Computed values

We ran HSE06 on AsBa2Rb2Sb (P4mm) and found that its calculated band gap is 1.27 eV.

We ran HSE06 on TbCoO3 (Pnma) (remark: doubtful) and found that its calculated band gap is 1.67 eV.

When CHfInNb (P-3m1) is calculated with HSE06, the calculated band gap is 0.00 eV.

We ran LDA on RuTiV2(110) surface (F-43m) (d_slab = 8.5 Å) and found that its calculated band gap is 0.00 eV.